{"formula": "ScIn3S6", "sg": "P21/m", "case": "(010) surface, 5.7 Å film", "xc": "PBEsol", "surface formation energy [J m⁻²]": 0.49}
{"formula": "Al2SiSe", "sg": "I-42d", "xc": "HSE12", "computed band gap [eV]": 1.99}